{"compound": "SrRh6SbAs3", "space_group": "P-6m2, #187", "system": "neutral Sb_Rh defect (11-fold site), relative to the pure elements, supercell of 33 atoms", "method": "DFT-PBEsol", "defect formation energy [eV]": 2.71}